Simulation summary

With r2SCAN+U, we obtain for cubic Ba2MnHfO6 [Fm-3m] a volume of 13.1 Å^3/atom.
With r²SCAN, we obtain for rhombohedral Ag6HfF12 [R-3] a volume of 15.3 Å^3/atom.
With r²SCAN, we obtain for rhombohedral Ti5Pt2C3 [R-3m] a volume of 12.5 Å^3/atom.
With r2SCAN+rVV10, we obtain for monoclinic Y6GeTe3Se2 [C2/m] a volume of 26.6 Å^3/atom.
With r²SCAN, we obtain for V2Ru3Si2 [R3m] a volume of 13.9 Å^3/atom.
Calculations on tetragonal CaRh4As3 [P4/mmm] with r²SCAN yield a volume of 16.9 Å^3/atom.
Calculations on Mg2AgGe [P4/mmm] with r²SCAN yield a volume of 18.5 Å^3/atom.
With r²SCAN, we obtain for ScIr2Si [Cmcm] a volume of 15.3 Å^3/atom.